Computed values

amorphous InGaZnO₄ with 6.9 OH/nm², band of the bend of OH bonded to Ga (mixed with the bend of OH bonded to two Zn; one mode per cell) at the reacting site after the step O-H* + O-ZnEt* → (O)2Zn* + C2H6 (earlier: ZnEt2 binds at O-H and loses Et as C2H6), 1.2 nm² cell by rev-vdW-DF2 (remark: not checked against measurements; one small patch, and a learned potential made the glass; the product may have lower forms) → surface-normal component of the infrared intensity per cell 5.7 km/mol